r2SCAN+rVV10 predicts that Ga adatom on free-standing 1L 1H-MoTe<sub>2</sub> with one V_Mo point defect (at its deepest site) (remark: the spin state depends on the k-mesh) has a Hirshfeld magnetic moment of Ga of 0.00 μB and a spin moment of the whole cell (N↑ − N↓) of 1 μB.